Calculated properties

At the PBEsol level, ZrCo3Ni3Si6 (space group Cmm2) shows a Ni–neighbour distance averaged over the 10 closest atoms of 2.419 Å.
According to r²SCAN, Y6Ir3Co2NiZn3 (space group Imm2) has a Ni–neighbour distance averaged over the 10 closest atoms of 2.836 Å.
At the r²SCAN level, Ni3Ag3Au2In16 (space group I222) shows a Ni–neighbour distance averaged over the 10 closest atoms of 2.820 Å.
According to r²SCAN, PtCo2NiGe4 (space group Pm) has a Ni–neighbour distance averaged over the 10 closest atoms of 2.572 Å and a Co–neighbour distance averaged over the 10 closest atoms of 2.599 Å.